Simulation summary

With MACE-MPA-0 (machine-learned potential), we obtain for RbMgCuSe2 (Cmme, #67) a lowest optical phonon frequency at Γ (imaginary shown as negative) of -45.01 cm-1.